Calculated properties

SbAs$_{3}$Te$_{6}$(10$\bar{3}$) surface (space group P2$_{1}$/m, No. 11) was studied in r2SCAN+rVV10, where its γ$_{surf}$ equals 0.21 J m⁻². The (210) facet of In$_{7}$Te (indium telluride) (space group Fm$\bar{3}$m, No. 225) was studied in r2SCAN+rVV10, where its γ$_{surf}$ equals 0.44 J m⁻². Within r²SCAN, the (10$\bar{1}$7) facet of NaCaBr$_{3}$ (sodium calcium bromide) (space group R$\bar{3}$, No. 148) is found to have a γ$_{surf}$ of 0.19 J m⁻². The (20$\bar{1}$) facet of Y-Ni-Ga compound Y$_{3}$Ni$_{3}$Ga$_{8}$ (space group Cm, No. 8) (spin-unpolarized) was studied in GGA-PBEsol, where its γ$_{surf}$ equals 1.36 J m⁻². Within r²SCAN, ordered CdGeAs$_{1.5}$P$_{0.5}$(30$\bar{1}$) surface (space group C2, No. 5) is found to have a γ$_{surf}$ of 0.62 J m⁻². Within r²SCAN, orthorhombic barium chloride(100) surface is found to have a γ$_{surf}$ of 0.31 J m⁻². The (10-11) surface of GdZnGaGe2 (space group P3m1) was studied in GGA-PBEsol, where its γ$_{surf}$ equals 0.69 J m⁻². The (22-1) surface of MgBe2Se3 (space group Cc) was studied in r²SCAN, where its γ$_{surf}$ equals 0.66 J m⁻². The (112) surface of CaCo2GeN (space group Cmcm) was studied in r²SCAN, where its γ$_{surf}$ equals 1.29 J m⁻². Within r²SCAN, the (110) surface of pyrochlore La2Ti2O7 (space group Fd-3m) is found to have a γ$_{surf}$ of 1.38 J m⁻². The (001) surface plane of NdNb2O6F (space group No. 74) was studied in r²SCAN, where its γ$_{surf}$ equals 0.88 J m⁻². Within r²SCAN, ScAl$_{2}$CON(01$\bar{1}$5) surface (space group R3m, No. 160) (remark: may be polar) is found to have a γ$_{surf}$ of 2.32 J m⁻². Within r²SCAN, the (110) surface of NiPt8 (space group I4/mmm) is found to have a γ$_{surf}$ of 1.96 J m⁻². The (101) facet of Ho$_{3}$AlC$_{3}$ (holmium aluminum carbide) (space group Pmma, No. 51) was studied in r²SCAN (remark: perhaps lowered by a distortion), where its γ$_{surf}$ equals 1.31 J m⁻². Within r²SCAN, CeRh$_{2}$B$_{2}$C(112) surface (space group I4/mmm, No. 139) is found to have a γ$_{surf}$ of 1.77 J m⁻². The (20$\bar{2}$1) facet of Ca(OH)Cl (calcium hydroxychloride) (space group P6$_{3}$mc, No. 186) was studied in r2SCAN+rVV10, where its γ$_{surf}$ equals 0.64 J m⁻². spinel manganese ferrite(311) surface (space group Fd$\bar{3}$m, No. 227) was studied in r2SCAN+U, where its γ$_{surf}$ equals 1.44 J m⁻². Within r²SCAN, the (011) facet of CsYMnSe$_{3}$ (cesium yttrium manganese selenide) (space group Cmcm, No. 63) is found to have a γ$_{surf}$ of 0.42 J m⁻². Within r²SCAN, the (01$\bar{1}$2) facet of Mn-Ga compound Mn$_{2}$Ga$_{3}$ (space group P$\bar{3}$m1, No. 164) is found to have a γ$_{surf}$ of 1.15 J m⁻². Within r²SCAN, Ca$_{4}$P$_{6}$O$_{19}$(01$\bar{1}$) surface (space group P$\bar{1}$, No. 2) is found to have a γ$_{surf}$ of 0.52 J m⁻². The (20$\bar{2}$5) facet of Ca-Pd-Cu compound Ca$_{2}$Pd$_{3}$Cu (space group R$\bar{3}$m, No. 166) was studied in r²SCAN, where its γ$_{surf}$ equals 1.15 J m⁻². Within r²SCAN, ordered AgGaSe$_{1.5}$S$_{0.5}$(101) surface (space group C2, No. 5) is found to have a γ$_{surf}$ of 0.40 J m⁻². Within r²SCAN, the (101) facet of Hf-V-Ga compound HfV$_{2}$Ga$_{4}$ (space group I4/mmm, No. 139) is found to have a γ$_{surf}$ of 1.54 J m⁻². The (112) facet of Ni$_{5}$GaAs (nickel gallium arsenide) (space group P4/mmm, No. 123) (spin-unpolarized) was studied in r²SCAN, where its γ$_{surf}$ equals 1.70 J m⁻².